Simulation summary

Au2SnBi [Pmma] by DFT (r2SCAN) -> E − E(Pmmn ordering) 24.70 meV atom⁻¹
NbMoSe4 [Amm2] by HSE12 (remark: doubtful: it includes the strain energy of another functional's geometry) -> E − E(Pmmn ordering) 1.184 meV atom⁻¹
Pt$_2$GeSn [Amm2] by hybrid DFT (HSE06) (remark: doubtful: it includes the strain energy of another functional's geometry) -> E − E(Pmmn ordering) 34.74 meV atom⁻¹
NbMoS$_4$ [Amm2] by rVV10 (remark: doubtful) -> E − E(Pmmn ordering) 5.278 meV atom⁻¹
Mg$_2$SSe [P4/mmm] by DFT (PBEsol) -> E − E(Pmmn ordering) 11.03 meV atom⁻¹
La2AsSe [Fmmm] by hybrid DFT (HSE06) (remark: doubtful: it includes the strain energy of another functional's geometry) -> E − E(Pmmn ordering) -2.138 meV atom⁻¹
TeSeO$_4$ [P$\bar{1}$] by TM (remark: doubtful: it includes the strain energy of another functional's geometry) -> E − E(Pmmn ordering) -33.01 meV atom⁻¹
InAu2Bi [P-1] by SOGGA (remark: doubtful: it includes the strain energy of another functional's geometry) -> E − E(Pmmn ordering) -1.071 meV atom⁻¹
NiSi [C2] by AM05 (remark: doubtful: it includes the strain energy of another functional's geometry) -> E − E(Pmmn ordering) 173.8 meV atom⁻¹